* WOCl4 adsorbed on bare RuAl(110), coverage 1.00 per nm², intact: r2SCAN+rVV10 (remark: at best metastable, as a reacted form is lower in r2SCAN+rVV10) largest change in W-O bond length on adsorption 0.131 Å